Computed values

Within DD-PBE0 on HSE06 geometries, the Ti_Hf–H_i center in ferroelectric orthorhombic HfO2 (charge -3, spin 1, about C1 symmetry, nucleus: Hf with 7 O at 2.05 to 2.22 Å, 3.46 Å from the atom with the most spin) (remark: hardly checked against measurements for such a metal; the electron may be partly the host's own; the isotropic part lacks core polarization) is found to have an isotropic hyperfine coupling constant of ¹⁷⁷Hf of 4.82 MHz and a ¹⁷⁷Hf anisotropic hyperfine parameter b (A∥ = a + 2b) of -0.15 MHz.

The Y_Hf–V_O center in ZrHfO4 (Pc) (polar orthorhombic phase, Hf and Zr in alternate (001) planes, charge 0, spin 1/2, on the O site with 2 Hf and 1 Zr at a mean 2.11 Å, about C1 symmetry, nucleus: Hf with 6 O at 2.02 to 2.22 Å, 3.6 Å from the atom with the most spin) was studied in DD-PBE0 on HSE06 geometries (remark: the isotropic part lacks core polarization), where its isotropic hyperfine coupling constant of ¹⁷⁷Hf equals 54.2 MHz and its ¹⁷⁷Hf anisotropic hyperfine parameter b (A∥ = a + 2b) equals 8.00 MHz.